r2SCAN with HSE06 band edges predicts that the point defect N_O in CaBi2HfO6 (No. 146) (9b lattice site, (x, y, z) = (0.01, 0.42, 0.78), growth limit where this defect forms most easily) has a defect formation energy at mid-gap of 2.77 eV.
r²SCAN predicts that the (001) facet of ordered Ga0.125Al0.875N (No. 8) (GaAlN2 termination above Al2N2, from the bulk band edges) has a conduction band minimum below the vacuum level of 1.77 eV.
r²SCAN predicts that the (10-11) facet of Zr2RuAl3 (No. 194) (a half layer of Ru termination above 2 Al) has a work function Φ of 4.03 eV.
r2SCAN with HSE06 band edges gives the point defect Li_Zn in BaZn(CO3)F2 (No. 176) (remark: further charges may be stable) a ZPL (e⁻ capture at q = 0) of 5.41 eV, a Franck–Condon relaxation energy on electron trapping by the 0 charge state of 1.60 eV, a ⟨ħω⟩ (e⁻ capture, initial q = 0) of 85 meV, a lower bound on the electron–phonon coupling strength (Huang–Rhys S) for electron capture at defect charge 0 of 18.7, a classical energy barrier to non-radiative electron capture by the defect in charge state 0 of 2.27 eV and an emission maximum assuming radiative electron capture by a center of charge 0 of 3.81 eV.